Computed values

| Crystal | Symmetry | Theory | Result |
|---|---|---|---|
| Ca3SSe2 | No. 187 | PET-OMat-S+D3(BJ) (machine-learned potential) | polycrystalline shear modulus in the Voigt-Reuss-Hill approximation 33.47 GPa; E_Hill 83.38 GPa; C11 94.92 GPa; C12 34.50 GPa; C13 29.15 GPa; C33 117.5 GPa |
| ordered NiGe0.5Si0.5 | No. 11 | SevenNet-0 (machine-learned potential) | polycrystalline shear modulus in the Voigt-Reuss-Hill approximation 34.62 GPa; E_Hill 96.35 GPa; Poisson's ratio (Hill) 0.392; polycrystalline longitudinal elastic wave velocity v_l 5.262 km/s; v_t (polycrystal) 2.220 km/s; Debye temperature from elastic constants 318.7 K |